Calculated properties

| formula | space group | method | result |
|---|---|---|---|
| SrTeO3 | C2, #5 | r²SCAN | calculated hydrostatic deformation potential of the lowest direct gap (dE/d ln V) 0.45 eV; bulk modulus of elasticity 36.2 GPa |
| BaCeAuSe3 | Cmcm, #63 | r²SCAN+rVV10 shifted to the HSE06 gap | long-wavelength refractive index 2.51; ion-clamped dielectric constant 6.30; n at 589 nm 2.66; long-wavelength refractive-index anisotropy 0.054; birefringence value (Δn) at λ = 589 nm 0.069; direct-transition absorption onset at α = 1 × 10⁴ cm⁻¹ 2.50 eV |
| C19H16BrNO | P21 | r²SCAN+rVV10 | energy separation ΔE to the next valence band 0.00 eV |
| Y3Ir | Cmcm, #63 | r²SCAN | formation energy from the elements -0.56 eV atom⁻¹ |
| Zr3Ti2Ir3 | P63/mcm | r²SCAN | net spin moment 0.00 μB/atom |
| Ba8CaMg2 | Immm, #71 | r²SCAN | elastic constant C11 19.3 GPa; elastic constant C12 4.1 GPa; elastic constant C13 8.6 GPa; elastic constant C22 20.0 GPa; elastic constant C23 7.8 GPa; elastic constant C33 12.3 GPa |
| BaIrAl2 | Cmcm, #63 | r²SCAN | elastic constant C44 24.9 GPa; elastic constant C55 62.4 GPa; elastic constant C66 16.4 GPa |
| CaY2Te4 | P2/m, #10 | r²SCAN+rVV10 | bulk modulus 37 GPa |
| FrTl2NbS4 | I-42m | r²SCAN+rVV10 shifted to the HSE06 gap | direct-transition absorption onset at α = 1 × 10⁴ cm⁻¹ 3.29 eV; calculated absorption edge offset above E_g 0.05 eV; direct-transition absorption onset at α = 10 × 10⁴ cm⁻¹ 3.51 eV; absorption coefficient at 589 nm from direct transitions 0.00 per μm; photovoltaic efficiency limit of a 0.5 μm film from direct optical transitions 2.3 % |
| Ca3V5O12 | C2/c, #15 | r²SCAN+U | atomic volume 12.0 Å³ per atom |
| C7H8BrNO2 | P2_1/c, #14 | r²SCAN+rVV10 | average partial charge on carbon by Bader partitioning 0.27 e; average partial charge on hydrogen by Bader partitioning 0.32 e; average partial charge on oxygen by Bader partitioning -1.24 e; average partial charge on nitrogen by Bader partitioning -1.20 e; average partial charge on bromine by Bader partitioning -0.72 e |
| NbVMn2 | Fm-3m, #225 | r²SCAN | absorptive part of the interband relative permittivity at 0.5 eV 45; absorptive part of the interband relative permittivity at 0.75 eV 28; absorptive part of the interband relative permittivity at 1 eV 33; absorptive part of the interband relative permittivity at 1.25 eV 22; absorptive part of the interband relative permittivity at 1.5 eV 19; absorptive part of the interband relative permittivity at 2 eV 20 |
| KCaTmBr6 | P-31c | r²SCAN+rVV10 | density-of-states mass of conduction electrons 5.6 m0; effective DOS N_c (T = 300 K) 3.3e+20 cm^-3; energy separation to the next conduction band 0.00 eV; hole mass 3.5 m0; m_h* (DOS) 9.0 m0; 300 K effective density of valence-band states N_V 6.8e+20 cm^-3 |
| V2CTe2 | P-3m1 | r²SCAN+rVV10 | maximum ρλ over the transport axes 225 ×10⁻¹⁶ Ω m² |
| CoSn4 | Fdd2, #43 | r²SCAN | absorptive part of the interband relative permittivity at 3 eV 19; absorptive part of the interband relative permittivity at 5 eV 5.2 |
| Zr3Rh2PdIn2Al | Amm2, #38 | r²SCAN | elastic constant C44 57.0 GPa; elastic constant C55 74.7 GPa; elastic constant C66 74.6 GPa |